cubic double perovskite Sr2AlTaO6, Cu-on-Ta substitution, 25% Cu / HSE / calculated widest gap near the Fermi level: 3.968 eV